Calculated properties

hexagonal CaAl$_{2}$Si$_{2}$ (P6$_{3}$/mmc), neutral interstitial aluminum, calculated in a cell of 30 atoms | MS0 | density of states within about 0.4 eV of the Fermi level: 0.177 states/eV per atom
tetragonal Co$_{5}$Se$_{8}$ (I-4m2), neutral interstitial hydrogen atom, calculated in a cell of 26 atoms | r2SCAN+rVV10 | density of states within about 0.4 eV of the Fermi level: 0.489 states/eV per atom
orthorhombic IrRh (Pmmn), neutral rhodium vacancy, calculated in a cell of 32 atoms | HSE12s | density of states within about 0.4 eV of the Fermi level: 0.792 states/eV per atom
triclinic Fe$_{2}$Co$_{3}$Ni$_{3}$ (P-1), platinum-on-iron substitution, 1 of 8 replaced | DFT (PBEsol) | density of states within about 0.4 eV of the Fermi level: 1.171 states/eV per atom | spin polarisation near the Fermi level: -49.28 % | net spin moment of the cell: 44.73 μB | largest spin moment on one atom: 2.422 μB